Computed values

[MACE-MPA-0 (machine-learned potential)] Ca3Ti2O7 in Imm2: average volume per atom = 12.5 Å³/atom
[HSE06] Pt6AgAu in P4/mmm: DOS within ~0.2 eV of EF = 0.576 states/eV per atom
[HSE06] Cs3Rb2CuBiSb in R3m: calculated minimum direct band gap = 1.488 eV
[PET-OMat-S (machine-learned potential)] Sn2Ta2O7 in C2/m, (001)-plane biaxial strain: +3%, cell clamped out of plane: strain-induced change in total energy = 14.59 meV/atom, mean in-plane stress σ∥ (positive = tensile) = 4.970 GPa
[r2SCAN] Fe5Ga7 in I4mm: average volume per atom = 15.3 Å³/atom
[r2SCAN] LuNiF5 in C2/c: density = 5.638 g cm⁻³, nearest-neighbor distance averaged over all atoms = 2.004 Å, cell length a = 8.854 Å, b lattice parameter = 6.494 Å, c-axis lattice parameter = 7.391 Å, angle β between the conventional lattice vectors a and c = 114.4 deg
[PBEsol] Fe3CoPtNi7 in Pmm2: total magnetic moment per atom = 1.25 μB/atom
[r2SCAN] PbCd2STe2 in Imm2, (001)-plane biaxial strain: +1.5%: strain-induced change in total energy = 1.233 meV/atom, mean in-plane stress σ∥ (positive = tensile) = 0.391 GPa